Task: estimate the r²SCAN result for BaPd3S in Pm-3m, cubic.
Answer: formation energy -0.69 eV/atom

Q: What does HSEsol give for Ag8CdIn7Te8S7I in P1, triclinic?
A: The formation energy is -0.41 eV/atom.

Task: estimate the r²SCAN result for ζ′-Ag2Ga.
Answer: formation energy -0.01 eV/atom

Task: estimate the r²SCAN result for orthorhombic ZnGeN2.
Answer: formation energy -0.32 eV/atom

Task: estimate the r2SCAN+rVV10 result for AuVO4 in P21/m.
Answer: formation energy -1.45 eV/atom

Q: What does r²SCAN give for LiBe2AlTe4 in Pc, monoclinic?
A: The formation energy is -0.63 eV/atom.

Q: What does r²SCAN give for Co5Ga4As2 in R-3m, rhombohedral?
A: The formation energy is -0.07 eV/atom.

Task: estimate the r²SCAN result for Sm2Ge2O7 in P4_12_12, tetragonal.
Answer: formation energy -2.80 eV/atom

Q: What does r2SCAN+rVV10 give for Cs2Cd6Te7 in P4_2nm, tetragonal?
A: The formation energy is -0.64 eV/atom.

Q: What does r²SCAN give for Pb2YSbO6 in P2/c, monoclinic?
A: The formation energy is -2.06 eV/atom.

Q: What does r2SCAN+U give for Mn3V2O8 in P4_332, cubic?
A: The formation energy is -2.29 eV/atom.

Q: What does HSEsol give for Sc2TeS2 in Immm, orthorhombic?
A: The formation energy is -1.92 eV/atom.